Crystal & Symmetry & System & Method & Remark & Result \\
\hline
orthorhombic Ba-Pb compound Ba2Pb & Pnma & - & HSE & - & computed smallest valence-to-conduction band gap at the same k-point 0.391 eV \\
A15 V3Au & - & lanthanum dopant on a vanadium site, substitution level 1/24 & r²SCAN+SOC & - & density of states N(E) averaged over approximately EF ± 0.4 eV 1.238 states/eV per atom \\
Zr3TaS8 & R-3m & sheet, 1 layer & HSE12 & - & computed E_gap 0.00 eV \\
orthorhombic Ni-Au-Sn compound NiAuSn2 & Pmmn & (100) facet, d_slab = 5.8 Å & HSE & - & workfunction 4.36 eV \\
monoclinic La-Zn-Ga compound LaZn5Ga7 & C2 & neutral lanthanum antisite on the gallium site (next to 7 Ga, 1 La and 6 Zn), 26 atoms/cell & HLE17 & - & density of states N(E) averaged over approximately EF ± 0.4 eV 0.517 states/eV per atom \\
cubic silver tantalum niobium oxide (Ag4Ta3NbO12) & Im-3m & - & r²SCAN & doubtful: the cell and its end members may not have kept one structure & mixing energy relative to AgTaO3 and AgNbO3 in the Pm-3m structure 0.248 meV/atom \\
tetragonal Hf-Fe-Al compound Hf5Fe4Al & P4/mmm & - & PET-OMat-S (machine-learned potential) & - & compression modulus 143 GPa \\
orthorhombic strontium copper cobalt fluoride (SrCuCo2F8) & Cmmm & (010) facet, d_slab = 10.8 Å & GGA-PBEsol & doubtful: the cell isn't fully relaxed & workfunction 5.52 eV \\
Sr4FeSbO8 & Cmmm & - & GGA-PBEsol & not the ground state & max. atomic spin moment ms 3.843 μ_B \\
hexagonal titanium indium bismuth nitride (Ti4InBiN2) & P-6m2 & boron dopant on a nitrogen site, substitution level 1/8 & r²SCAN & - & a 3.213 Å; lattice parameter c 13.54 Å; ⟨dNN⟩ (dopant site, 6-fold coordination) 2.186 Å; ΔV_atom/V_atom 0.971 % \\
tetragonal Cd2OS & I-42d & phosphorus dopant on a sulfur site, x_P = 12.5% & GGA-PBEsol & - & computed highest occupied to lowest unoccupied eigenvalue gap 0.000 eV \\
IrAgCu2Al4 & P3m1 & neutral Ir-on-Al antisite (next to 6 Al, 4 Cu and 3 Ir), 32-atom cell & HSE & - & density of states N(E) averaged over approximately EF ± 0.4 eV 0.234 states/eV per atom \\